Computed values

Ca3Pd2Au2Ge4 (Immm) was studied in DFT-r2SCAN, where its width of hyperbolic range equals 0.22 eV and its mean interband ε2 from 800 to 2500 nm equals 30.
Ni4LaB (#191) was studied in DFT-r2SCAN, where its electrons per atom (filled shells, B 2p) equals 2.7 and its band centre from the Fermi level (filled shells, B 2p) equals -4.34 eV.
Within r²SCAN+rVV10, C4H6N8O4 (#43) is found to have a distance to the next valence band of 0.00 eV.
NdPrS2F2 (#99) was studied in DFT-r2SCAN (remark: 4f levels left out), where its energy above hull equals 1 meV/atom and its density equals 5.88 g/cm³.
C14H16N2O3 (#2) was studied in r²SCAN+rVV10, where its distance to the next valence band equals 0.46 eV.
Within r²SCAN+rVV10, C4H3Cl4O4Rb (#2) is found to have a bulk over shear modulus of 1.98, a longitudinal sound speed of 3.14 km/s, a transverse sound speed of 1.72 km/s, a mean sound speed of 1.92 km/s, a Debye temperature of 231 K and a minimum lattice thermal conductivity of 0.60 W/(m K).
Within DFT-r2SCAN, Sc2TiNbN4 (P2/m) is found to have an absorption of a small sphere in water (400 to 700 nm) of 39 μm²/μm³ and an absorption of a small sphere in water (700 to 1350 nm) of 5.0 μm²/μm³.
Within r²SCAN+U+rVV10, CuAgRb2Br5 (#36) is found to have a volume of 31 Å³/atom.
Within r²SCAN+rVV10, RuOI2 (#71) is found to have an electrons per atom (filled shells, Ru 4d) of 6.5, a band centre from the Fermi level (filled shells, Ru 4d) of -3.65 eV, an electrons per atom (filled shells, O 2p) of 4.7, a band centre from the Fermi level (filled shells, O 2p) of -5.11 eV, an electrons per atom (filled shells, I 5p) of 5.0 and a band centre from the Fermi level (filled shells, I 5p) of -3.19 eV.
CaSr3Ba3 (#12) was studied in DFT-r2SCAN, where its mean Bader charge (Ba) equals 0.49 e, its mean Bader charge (Sr) equals 0.02 e and its mean Bader charge (Ca) equals -1.52 e.
Within r²SCAN+rVV10, C30H35N3O4 (#1) is found to have a volume of 8 Å³/atom.
Within DFT-r2SCAN, In3PtLa (#107) is found to have an interband ε2 (0.5 eV) of 40, an interband ε2 (0.75 eV) of 32, an interband ε2 (1 eV) of 29, an interband ε2 (1.25 eV) of 27, an interband ε2 (1.5 eV) of 26 and an interband ε2 (2 eV) of 17.
Within DFT-r2SCAN, Pd6Mg2BP (#2) is found to have a volume of 15 Å³/atom.
Within DFT-r2SCAN, Al3Ga4Ag2 (#2) is found to have a calculated band gap of 0.0 eV.
Within DFT-HSE06, Cs3KNa2Bi2 (P3m1) is found to have a calculated band gap of 0.5 eV.
AgSmS2 (#96) was studied in DFT-r2SCAN, where its mean Bader basin volume (Ag) equals 21.9 Å³, its mean Bader basin volume (Sm) equals 17.8 Å³ and its mean Bader basin volume (S) equals 28.2 Å³.
ZnSnAsP (I212121) was studied in DFT-r2SCAN, where its volume equals 24 Å³/atom.
Within r²SCAN+rVV10, ThK2S3 (#12) is found to have a nearest neighbours (Th–S) of 2.80 Å and a nearest neighbours (K–S) of 3.06 Å.
Zn3Pt2Ba (#63) was studied in DFT-r2SCAN, where its volume equals 20 Å³/atom.
K2MoO2(P2O7) (C2/c) was studied in DFT-HSE06, where its calculated least direct gap equals 4.53 eV and its calculated band gap with spin-orbit coupling equals 4.52 eV.
Within DFT-r2SCAN, Ag4Sc4La5 (#87) is found to have an energy of formation of -0.1 eV/atom.
Within DFT-r2SCAN, Pt2RhSb (P4/mmm) is found to have a field gradient Vzz (Rh) of -8.05 ×10²¹ V/m², a field gradient's asymmetry (Rh) of 0.00, a field gradient Vzz (Sb) of 8.39 ×10²¹ V/m², a field gradient's asymmetry (Sb) of 0.00, a quadrupole coupling size (Sb) of 110 MHz and a highest NQR line (Sb) of 33.0 MHz.
Within DFT-r2SCAN, Cu9PdRh2 (#123) is found to have a unscreened plasma energy of free electrons of 5.07 eV, a least unscreened plasma energy over polarisations of 5.00 eV, a plasmonic quality −ε1/ε2 at 633 nm of 0.48, a sunlight absorbed by an opaque piece of 33 %, a daylight through a 10 nm film of 25 % and a width of hyperbolic range of 0.00 eV.
GaYCa2Te5 (#36) was studied in r²SCAN+rVV10, where its mean Bader basin volume (Ca) equals 15.6 Å³, its mean Bader basin volume (Y) equals 16.2 Å³, its mean Bader basin volume (Ga) equals 17.1 Å³ and its mean Bader basin volume (Te) equals 42.9 Å³.
Within DFT-r2SCAN, Zn2Cu3Ni2 (#2) is found to have a volume of 12 Å³/atom.
Within r²SCAN+rVV10, PtSe4 (#14) is found to have an interband ε2 (3 eV) of 16 and an interband ε2 (5 eV) of 5.9.
Zn3RbCs4F12 (#229) was studied in DFT-HSE06, where its calculated band gap equals 0.0 eV.
Within r²SCAN+rVV10, Cd(O2)Cl2 (C2/m) is found to have an energy above hull of 6 meV/atom, a cohesive energy of 2.81 eV/atom and a density of 3.34 g/cm³.
Within DFT-HSE06, MgTeO4 (#60) is found to have a calculated band gap of 3.9 eV.
Within DFT-r2SCAN, AlVZr (#99) is found to have a wavelength (dip in reflectance) of 440 nm and a reflectance (dip in reflectance) of 53 %.
Sc8CTe4S3 (#166) was studied in DFT-r2SCAN, where its reflectance (450 nm) equals 28 %, its reflectance (550 nm) equals 31 %, its reflectance (633 nm) equals 36 % and its reflectance (650 nm) equals 36 %.
FeMnY (#74) was studied in DFT-r2SCAN, where its states at the Fermi level per eV per atom of its element (Y 4d) equals 1.05, its states at the Fermi level per eV per atom of its element (Mn 3d) equals 0.69 and its states at the Fermi level per eV per atom of its element (Fe 3d) equals 1.09.